Task: estimate the DFT (r2SCAN) result for ZrTaNb6 in Amm2.
Answer: C11 202 GPa, C12 141 GPa, C13 156 GPa, C22 218 GPa, C23 119 GPa and C33 206 GPa

Q: What does DFT (r2SCAN) give for Ba2SrO3 in Immm?
A: The C11 is 134 GPa, the C12 is 46.2 GPa, the C13 is 55.6 GPa, the C22 is 141 GPa, the C23 is 50.8 GPa and the C33 is 136 GPa.

Task: estimate the DFT (r2SCAN) result for BaSrCu2Sn4 in Amm2.
Answer: C11 93.7 GPa, C12 33.3 GPa, C13 45.1 GPa, C22 65.8 GPa, C23 36.3 GPa and C33 92.9 GPa

Q: What does r2SCAN+U give for GdFeO3-type YTiO3?
A: The C44 is 70.7 GPa, the C55 is 76.2 GPa and the C66 is 94.7 GPa.

Task: estimate the DFT (r2SCAN) result for La3Co2Ni4 in C2/m.
Answer: C46 -1.2 GPa

Q: What does r2SCAN+rVV10 give for C5H10N2O2 in P2_1/c?
A: The C11 is 27.8 GPa, the C12 is 6.7 GPa, the C13 is 9.6 GPa, the C22 is 45.8 GPa, the C23 is 5.7 GPa and the C33 is 23.6 GPa.

Task: estimate the DFT (r2SCAN) result for CdZn2O3 in Cc.
Answer: C44 28.6 GPa, C55 24.9 GPa, C66 38.3 GPa, C15 19.8 GPa, C25 -15.2 GPa and C35 0.8 GPa

Q: What does DFT (r2SCAN) give for Y6GeAs5 in C2/m?
A: The C46 is 20.5 GPa.

Task: estimate the r2SCAN+U result for LaMnFeO5 in Pbam.
Answer: C11 229 GPa, C12 126 GPa, C13 122 GPa, C22 348 GPa, C23 106 GPa and C33 307 GPa

Q: What does DFT (r2SCAN) give for Fe3Ni13 in P-6m2?
A: The C11 is 363 GPa, the C12 is 150 GPa, the C13 is 118 GPa, the C33 is 402 GPa and the C44 is 83.2 GPa.

Task: estimate the DFT (r2SCAN) result for CaSc2AlO in P4/mmm.
Answer: C11 163 GPa, C12 74.0 GPa, C13 37.0 GPa, C33 170 GPa, C44 64.8 GPa and C66 79.1 GPa

Q: What does r2SCAN+rVV10 give for C6H10N4O8S2Zn in P-1?
A: The C44 is 16.9 GPa, the C55 is 12.3 GPa, the C66 is 11.1 GPa, the C14 is 1.5 GPa, the C15 is -0.8 GPa and the C16 is -1.9 GPa.

Task: estimate the DFT (r2SCAN) result for Ca2ZrPt4Ga3 in P-4m2.
Answer: C11 134 GPa, C12 103 GPa, C13 102 GPa, C33 196 GPa, C44 39.6 GPa and C66 53.9 GPa

Q: What does DFT (r2SCAN) give for HfIr6Si4 in P-6m2?
A: The C11 is 427 GPa, the C12 is 189 GPa, the C13 is 210 GPa, the C33 is 412 GPa and the C44 is 95.6 GPa.

Q: What does DFT (r2SCAN) give for Sr4RhAg2 in C2/m?
A: The C46 is 3.9 GPa.

Q: What does DFT (r2SCAN) give for LaAuAl in Pnma?
A: The C44 is 41.9 GPa, the C55 is 25.7 GPa and the C66 is 26.5 GPa.

Task: estimate the r2SCAN+U result for Sr2AlVO5 in Ima2.
Answer: C44 75.3 GPa, C55 66.8 GPa and C66 74.7 GPa

Q: What does DFT (r2SCAN) give for kyawthuite (bismuth antimonate)?
A: The C44 is 104 GPa, the C55 is 75.0 GPa, the C66 is 51.5 GPa, the C15 is -35.7 GPa, the C25 is -4.3 GPa and the C35 is -62.6 GPa.

Q: What does DFT (r2SCAN) give for SmPd2Al3 in P6/mmm?
A: The C11 is 195 GPa, the C12 is 74.3 GPa, the C13 is 77.8 GPa, the C33 is 248 GPa and the C44 is 67.9 GPa.

Q: What does DFT (r2SCAN) give for Sc5Rh6Cu in Immm?
A: The C44 is 63.8 GPa, the C55 is 57.9 GPa and the C66 is 62.9 GPa.

Q: What does r2SCAN+rVV10 give for BiSbS3 in C2/m (remark: elastically unstable)?
A: The C46 is -4.3 GPa.

Q: What does DFT (r2SCAN) give for La3Pd4Au2 in C2/m?
A: The C44 is 16.4 GPa, the C55 is 29.1 GPa, the C66 is 13.2 GPa, the C15 is -15.6 GPa, the C25 is -28.7 GPa and the C35 is -7.7 GPa.

Task: estimate the r2SCAN+rVV10 result for BiScSe in P4/nmm.
Answer: C11 117 GPa, C12 41.0 GPa, C13 21.3 GPa, C33 99.3 GPa, C44 22.8 GPa and C66 59.3 GPa

Q: What does r2SCAN+rVV10 give for LaAgSnSe3 in P2_1/m?
A: The C44 is 15.7 GPa, the C55 is 14.4 GPa, the C66 is 43.1 GPa, the C15 is -10.5 GPa, the C25 is -4.2 GPa and the C35 is -17.0 GPa.